Simulation summary

When the (010) surface of calcium silver copper nitride (Ca<sub>4</sub>AgCuN<sub>2</sub>) (No. 38) (film thickness 3.5 Å) is calculated with hybrid DFT (HSE06), the computed electronic band gap is 0.61 eV.